Calculated properties

[HSE06] HgSbAs (space group R3m), (11-20) surface, 7.8 Å film: ionization potential (IP) = 5.1 eV
[r2SCAN] ordered Ga0.8Al0.2Sb(100) surface (space group I-4), thickness t = 14.5 Å: ionization potential (IP) = 5.0 eV
[PBEsol] Al3B2As5(100) surface (space group Imm2), thickness t = 7.4 Å: ionization potential (IP) = 5.2 eV
[PBEsol] KMnCl3 (space group P21/m), (001) surface, 8.0 Å film (remark: not the ground state): ionization potential (IP) = 5.2 eV
[r2SCAN+D3(BJ)] SbSeCl (space group C2/m), sheet, 1 layer: ionization potential (IP) = 6.3 eV
[r2SCAN+SOC] Rb2LiAlF6(11-20) surface (space group P-3m1), thickness t = 5.9 Å: ionization potential (IP) = 7.5 eV
[HSE06] KCrS2(10-10) surface (space group P-3m1), thickness t = 12.4 Å: ionization potential (IP) = 4.7 eV
[rev-vdW-DF2] WMo2AlN4(11-20) surface (space group P3m1), thickness t = 5.9 Å: ionization potential (IP) = 4.2 eV
[r2SCAN] VN(110) surface (space group I41md), thickness t = 7.5 Å: ionization potential (IP) = 3.2 eV
[LDA] ordered Mg0.4Zn0.6S(100) surface (space group Imm2), thickness t = 5.8 Å: ionization potential (IP) = 6.1 eV
[HISS] Ga5NP3As(11-20) surface (space group R3m), thickness t = 5.6 Å: ionization potential (IP) = 6.0 eV
[MS1] PbTe2 (space group I4/mcm), (100) surface, 13.8 Å film: ionization potential (IP) = 4.7 eV
[HSE06] wurtzite-derived Mg2SbN3(110) surface, thickness t = 5.1 Å: ionization potential (IP) = 5.8 eV
[vdW-DF-C09] Li2TlCl3(010) surface (space group Immm), thickness t = 12.8 Å: ionization potential (IP) = 6.2 eV
[r2SCAN] YAgS2(100) surface (space group P2/m), thickness t = 13.0 Å: ionization potential (IP) = 5.2 eV
[r2SCAN+D3(BJ)] Cu2SnBr6 (space group R-3), two-dimensional crystal, 4-layer: ionization potential (IP) = 6.0 eV
[rVV10] PbI2 (space group P3m1), two-dimensional crystal, 4-layer: ionization potential (IP) = 6.2 eV
[optB86b-vdW] Mo3S2SeTe3 (space group Cm), sheet, 2 layers (remark: doubtful): ionization potential (IP) = 5.5 eV
[r2SCAN] Cs2Rb2OAt2(100) surface (space group I4/mmm), thickness t = 5.7 Å: ionization potential (IP) = 3.1 eV
[r2SCAN+rVV10] ScCoP(010) surface (space group Pnma), thickness t = 3.7 Å: ionization potential (IP) = 3.4 eV
[r2SCAN] Ga4N3P(11-20) surface (space group R3m), thickness t = 6.7 Å: ionization potential (IP) = 5.4 eV
[PBEsol] InAlO3(100) surface (space group Pnma), thickness t = 7.9 Å: ionization potential (IP) = 6.7 eV
[rev-vdW-DF2] P (space group P-3m1), two-dimensional crystal, 2-layer: ionization potential (IP) = 5.8 eV
[r2SCAN] BaN3Cl(010) surface (space group P21/m), thickness t = 6.7 Å: ionization potential (IP) = 5.6 eV